Calculated properties

With r2SCAN+rVV10, we obtain for C8H8N18O8 (P-1) a bulk modulus B of 20 GPa.
With DFT-r2SCAN, we obtain for ScPt7 (Fm-3m) a bulk modulus B of 242 GPa.
With DFT-r2SCAN, we obtain for PtGe4 (Ccce) a bulk modulus B of 96 GPa.
Calculations on ZrTi2Nb (P4/mmm) with DFT-r2SCAN yield a bulk modulus B of 107 GPa.
Calculations on La5BiSb4 (R-3m) with r2SCAN+rVV10 yield a bulk modulus B of 56 GPa.
With r2SCAN+rVV10, we obtain for La6IrS5 (C2/m) a bulk modulus B of 80 GPa.
Calculations on BaIrP (P213) with DFT-r2SCAN yield a bulk modulus B of 101 GPa.
Calculations on LiLa2NbO6 (P21/c) with DFT-r2SCAN yield a bulk modulus B of 103 GPa.
Calculations on ordered Sr1.5Ca1.5Ga2 (Amm2) with DFT-r2SCAN yield a bulk modulus B of 30 GPa.
Calculations on CsKPdBr4 (Pmmm) with r2SCAN+rVV10 yield a bulk modulus B of 13 GPa.
Calculations on Ca2AlSn2 (C2/m) with DFT-r2SCAN yield a bulk modulus B of 44 GPa.
Calculations on Ba2Ir2Ga5 (P4/mmm) with DFT-r2SCAN yield a bulk modulus B of 58 GPa.
With r2SCAN+rVV10, we obtain for Ca4As2Se (Fd-3m) a bulk modulus B of 38 GPa.
With r2SCAN+U, we obtain for MnGaRhO6 (P42nm) a bulk modulus B of 230 GPa.
Calculations on Ba2CuZnO4 (P4/mmm) with DFT-r2SCAN yield a bulk modulus B of 74 GPa.
With DFT-r2SCAN, we obtain for Zr6CuAg (I4/mmm) a bulk modulus B of 105 GPa.
Calculations on Cu3NbSe2S2 (Cmm2) with DFT-r2SCAN yield a bulk modulus B of 41 GPa.
With DFT-r2SCAN, we obtain for LaPdAgSn2 (P4/nmm) a bulk modulus B of 88 GPa.
Calculations on Sr3B2N4 (Pm-3m) with DFT-r2SCAN yield a bulk modulus B of 77 GPa.
Calculations on CaTiAs2 (R-3m) with DFT-r2SCAN yield a bulk modulus B of 78 GPa.
With r2SCAN+rVV10, we obtain for RbBaPS4 (Pnma) a bulk modulus B of 24 GPa.
With DFT-r2SCAN, we obtain for PtAu2In6 (Immm) a bulk modulus B of 85 GPa.
With DFT-r2SCAN, we obtain for YSeF (P21/m) a bulk modulus B of 74 GPa.
With r2SCAN+rVV10, we obtain for C28H40O2 (P-1) a bulk modulus B of 10 GPa.